Computed values

Q: What does r²SCAN give for an O atom (bonded to 2 Ga and 1 Zn; 2.93 Å from the defect) at an O vacancy holding one H (charge -1; as H on metal; the missing O was bonded to 2 Ga and 2 Zn; nearest metals Ga at 1.8 Å, Zn at 2.5 Å, Ga at 2.9 Å, In at 3.3 Å and Zn at 3.5 Å) in amorphous InGaZnO4 of low density (5.24 g/cm³) (remark: such values missed their lab check; a learned potential made the glass; it may ionize in a larger cell; metals trap two of the electrons, and in HSE06 such forms are almost never as stable as charge +1; includes a lasting rearrangement of the glass)?
A: The ¹⁷O NMR quadrupolar coupling parameter C_Q is 5.22 MHz and the quadrupole asymmetry parameter η is 0.60.

Task: estimate the transition-state theory on optB88-vdW//r2SCAN+rVV10 (no better than guessing on published processes) result for the initial uptake of bis(ethylcyclopentadienyl)ruthenium after the inhibitor thiophene (100 Pa; a layer with a one-molecule gap in each cell wherever it stays) on bare Ru(0001) vs. methylated amorphous SiO2 standing in for SiOCH, σ(Si-CH3) = 2.8 nm⁻², σ(OH) = 1.4 nm⁻² (precursor partial pressure 10 Pa) (remark: r2SCAN+rVV10 missed its lab check on sticking probabilities; first steps on ideal surfaces, not a film's selectivity; one patch of a glass that a learned potential made; the slab may have a lower form; this approach missed its lab check on selectivity; uptake on Ru(0001) may be too high; uptake on SiOCH may be too high).
Answer: log10 uptake rate on Ru(0001) minus log10 uptake rate on SiOCH at 250 °C 14.2 and log10 uptake rate on Ru(0001) minus log10 uptake rate on SiOCH at 350 °C 11.2

Q: What does r2SCAN+rVV10 give for a ferroelectric o-phase (Pca21) Hf0.5Zr0.5O2 (001) layer between two grounded Ir (110) contacts (8 cation planes thick, ordered alloy, fcc Ir strained to fit the film, abrupt single-domain model, polarization counted from cubic fluorite, polarized from bottom to top, with one O vacancy in the outermost layer at the bottom interface, one per 79 Å², neutral cell, planes counted from the interface that the polarization points away from) (remark: not checked against measurements)?
A: The DOS at the Fermi level in cation layer 7 is 0.0051 per eV per cation and the DOS at the Fermi level in cation layer 8 is 0.094 per eV per cation.

Q: What does r2SCAN+rVV10 give for GaI3/α-cristobalite SiO2(101), single-silanol density 4.9 nm⁻² (non-dissociative adsorption, θ = 0.61 nm⁻²)?
A: The net Bader charge of the adsorbate is 0.01 e and the E_vac(after adsorption) − E_vac(before adsorption) is 0.32 eV.